Calculated properties

Within scalar-relativistic r2SCAN, a pair of neutral Cs and La atoms in vacuum (lowest-energy electronic solution found, interaction potential in units of the bare nucleus–nucleus Coulomb energy) (remark: not checked against measurements) is found to have a φ(r = 0.8 Å) of 0.0142, a φ(r = 0.9 Å) of 0.0103, a φ(r = 1 Å) of 0.00765 and a φ(r = 1.1 Å) of 0.00585.